| Formula | Symmetry | System | Method | Remark | Result |
|---|---|---|---|---|---|
| anatase (titania) | - | point defect V_{Ti}, spin-polarized, total moment 2 μB at charge state 0 and 1 μB at charge state -1, not the lowest-energy structure but a metastable one at charge state -1 | DD-r²SCAN + one-dimensional multiphonon theory with HSE06 coupling | one charge is never the lowest (negative U); the host also self-traps holes; from an extrapolated curve; other routes probably dominate; such values missed their lab check badly, and real capture can be far faster | direct non-radiative multiphonon capture cross-section for holes at 300 K, defect initially in charge state -1 5.2e-17 cm² |
| β-gallia | - | point defect Zn_{Ga}, on Ga bonded to 4 O at 1.84 Å on average, magnetization 2 μB per cell at charge +1 and 1 μB per cell at charge 0, not the lowest-energy form at charge 0 | HSE06 + one-dimensional multiphonon theory | the carrier changes its orbital on the way; the host also self-traps holes; from an extrapolated curve; such values missed their lab check badly, and real capture can be far faster | direct non-radiative multiphonon capture cross-section for holes at 300 K, defect initially in charge state 0 1.5e-15 cm²; direct non-radiative multiphonon capture cross-section for holes at 150 K, defect initially in charge state 0 2e-15 cm²; direct non-radiative multiphonon capture cross-section for holes at 450 K, defect initially in charge state 0 1.3e-15 cm²; nonradiative hole capture coefficient at 300 K, direct multiphonon emission, for a centre initially in charge state 0 9.2e-09 cm³/s; activation energy of the hole capture cross section near 300 K for charge state 0 -0.01 eV |
| IGZO | #10 | W_{In}-Hf_{In} complex, ordered cations, on the In site with 6 O neighbours (mean 2.19 Å) and the In site with 6 O neighbours (mean 2.19 Å), spin 1 μB at q = +3 and 2 μB at q = +2, metastable configuration at q = +3 | DD-r²SCAN + one-dimensional multiphonon theory with HSE06 coupling | the pair isn't bound at some charges; from an extrapolated curve; other routes probably dominate; such values missed their lab check badly, and real capture can be far faster | electron capture cross-section σn at 300 K via direct multiphonon emission, defect charge q = +3 before capture 8e-16 cm² |
| diamond cubic silicon | #227 | O_{i}-S_{Si} complex, total magnetic moment 0 μB for q = +2 and 1 μB for q = +1 | HSE06 + one-dimensional multiphonon theory | such values missed their lab check badly, and real capture can be far faster | direct non-radiative multiphonon capture cross-section for holes at 300 K, defect initially in charge state +1 5.5e-18 cm²; direct non-radiative multiphonon capture cross-section for holes at 150 K, defect initially in charge state +1 2.9e-19 cm²; direct non-radiative multiphonon capture cross-section for holes at 450 K, defect initially in charge state +1 2.7e-17 cm²; nonradiative hole capture coefficient at 300 K, direct multiphonon emission, for a centre initially in charge state +1 8.5e-11 cm³/s; activation energy of the hole capture cross section near 300 K for charge state +1 0.11 eV |
| zinc-blende GaP | F-43m | Pt on Ga's site, net spin 1 μB at charge 0 and 0 μB at charge -1 | r²SCAN + one-dimensional multiphonon theory with HSE06 coupling | the spin is unsure; a lower electronic state was found; from an extrapolated curve; other routes probably dominate; such values missed their lab check badly, and real capture can be far faster | direct non-radiative multiphonon capture cross-section for holes at 300 K, defect initially in charge state -1 1e-18 cm² |
| wurtzite AlN | P63mc | Ca on Al's site next to a vacancy of Al, net spin 1 μB at charge -1 and 2 μB at charge -2, in a metastable form at charge -2 | DD-r²SCAN + one-dimensional multiphonon theory with HSE06 coupling | the pair isn't bound at some charges; such values missed their lab check badly, and real capture can be far faster | electron capture cross-section σn at 300 K via direct multiphonon emission, defect charge q = -1 before capture 2.9e-17 cm² |
| m-zirconium oxide | - | point defect N_{i}, total magnetic moment 1 μB for q = -2 and 0 μB for q = -3 | DD-r²SCAN + one-dimensional multiphonon theory with HSE06 coupling | one charge is never the lowest (negative U); the carrier changes its orbital on the way; other routes probably dominate; such values missed their lab check badly, and real capture can be far faster | electron capture cross-section σn at 300 K via direct multiphonon emission, defect charge q = -2 before capture 3.4e-23 cm² |
| α-aluminium oxide | #167 | point defect Nb_{Al}, total magnetic moment 0 μB for q = +2 and 1 μB for q = +1 | r²SCAN + one-dimensional multiphonon theory with HSE06 coupling | such values missed their lab check badly, and real capture can be far faster | direct non-radiative multiphonon capture cross-section for holes at 300 K, defect initially in charge state +1 2.7e-23 cm² |
| hexagonal gallium(III) nitride | - | V_{N}-Be_{Ga} complex, total magnetic moment 0 μB for q = +2 and 1 μB for q = +1 | HISS + one-dimensional multiphonon theory with HSE06 coupling | one charge is never the lowest (negative U); from an extrapolated curve; other routes probably dominate; such values missed their lab check badly, and real capture can be far faster | electron capture cross-section σn at 300 K via direct multiphonon emission, defect charge q = +2 before capture 5.9e-18 cm² |
| cubic gallium(III) arsenide | - | V_{Ga}-As_{Ga} complex, total magnetic moment 1 μB for q = 0 and 0 μB for q = -1 | HSE06 + one-dimensional multiphonon theory | from an extrapolated curve; near or past the s-wave limit, so it only shows fast capture; such values missed their lab check badly, and real capture can be far faster | direct non-radiative multiphonon capture cross-section for holes at 300 K, defect initially in charge state -1 7e-14 cm²; direct non-radiative multiphonon capture cross-section for holes at 150 K, defect initially in charge state -1 2.7e-14 cm²; direct non-radiative multiphonon capture cross-section for holes at 450 K, defect initially in charge state -1 1e-13 cm²; nonradiative hole capture coefficient at 300 K, direct multiphonon emission, for a centre initially in charge state -1 1.1e-06 cm³/s; activation energy of the hole capture cross section near 300 K for charge state -1 0.03 eV |
| monoclinic hafnium dioxide | - | Si_{Hf}-C_{O} complex, at the O site with 4 Hf neighbors (average distance 2.20 Å), spin moment 1 μB in the +1 charge state and 0 μB in the 0 charge state | DD-r²SCAN + one-dimensional multiphonon theory with HSE06 coupling | it has rearranged away from the named sites; one charge is never the lowest (negative U); other routes probably dominate; such values missed their lab check badly, and real capture can be far faster | electron capture cross-section σn at 300 K via direct multiphonon emission, defect charge q = +1 before capture 2.7e-19 cm² |
| ordered Hf0.5Zr0.5O2 | #7 | H_{i}-V_{O} complex, on the O sublattice with 2 Hf and 1 Zr neighbours, average bond length 2.11 Å, total magnetization 1 μB for q = +2 and 0 μB for q = +1, in a metastable structure at q = +1 | DD-r²SCAN + one-dimensional multiphonon theory with HSE06 coupling | one charge is never the lowest (negative U); the pair isn't bound at some charges; from an extrapolated curve; other routes probably dominate; such values missed their lab check badly, and real capture can be far faster | electron capture cross-section σn at 300 K via direct multiphonon emission, defect charge q = +2 before capture 4.6e-16 cm² |
| beta-silicon carbide | - | point defect Mg_{Si}, total magnetic moment 1 μB for q = -1 and 0 μB for q = -2 | DD-r²SCAN + one-dimensional multiphonon theory with HSE06 coupling | such values missed their lab check badly, and real capture can be far faster | electron capture cross-section σn at 300 K via direct multiphonon emission, defect charge q = -1 before capture 1.2e-20 cm² |
| rock-salt magnesia | - | point defect Mn_{Mg}, total magnetic moment 4 μB for q = +1 and 5 μB for q = 0 | HSE06 + one-dimensional multiphonon theory | other routes probably dominate; such values missed their lab check badly, and real capture can be far faster | electron capture cross-section σn at 300 K via direct multiphonon emission, defect charge q = +1 before capture 3.3e-22 cm²; electron capture cross-section σn at 150 K via direct multiphonon emission, defect charge q = +1 before capture 2.7e-22 cm²; electron capture cross-section σn at 450 K via direct multiphonon emission, defect charge q = +1 before capture 8.3e-22 cm²; nonradiative electron capture coefficient at 300 K, direct multiphonon emission, for a center initially in charge state +1 6.4e-15 cm³/s; activation energy of the electron capture cross-section near 300 K, charge state +1 0.04 eV |
| rhombohedral lanthanum aluminum oxide | - | point defect Co_{Al}, total magnetic moment 3 μB for q = -1 and 2 μB for q = -2 | r²SCAN + one-dimensional multiphonon theory with HSE06 coupling | depends on where the coupling is taken; such values missed their lab check badly, and real capture can be far faster | electron capture cross-section σn at 300 K via direct multiphonon emission, defect charge q = -1 before capture 4.2e-19 cm² |
| A-lanthanum(III) oxide | - | point defect Sr_{La}, total magnetic moment 2 μB for q = +1 and 1 μB for q = 0 | HISS + one-dimensional multiphonon theory with HSE06 coupling | the same atoms are lower as another defect; the host also self-traps holes; such values missed their lab check badly, and real capture can be far faster | direct non-radiative multiphonon capture cross-section for holes at 300 K, defect initially in charge state 0 4.3e-15 cm² |
| c-boron nitride | - | point defect H_{i}, spin-polarized, total moment 1 μB at charge state 0 and 0 μB at charge state -1, not the lowest-energy structure but a metastable one at charge state 0 | HISS + one-dimensional multiphonon theory with HSE06 coupling | from an extrapolated curve; other routes probably dominate; such values missed their lab check badly, and real capture can be far faster | direct non-radiative multiphonon capture cross-section for holes at 300 K, defect initially in charge state -1 5.6e-19 cm² |